Formula & Space group & Method & Average volume per atom [Å³ per atom] \\
\hline
HgCdS$_2$ & Pmc2$_1$, No. 26 & MACE-MPA-0 (machine-learned potential) & 26.7 \\